* α-nickel diarsenide, (001) surface plane: the study of adsorption in BEEF-vdW (on RPBE's structures) BEEF-vdW ensemble uncertainty in the H adsorption energy 0.23 eV
* Ti$_{3}$As$_{2}$S$_{6}$ [R$\bar{3}$m, no. 166], (0001) surface plane: the study of adsorption in BEEF-vdW (on RPBE's structures) BEEF-vdW ensemble uncertainty in the H adsorption energy 0.10 eV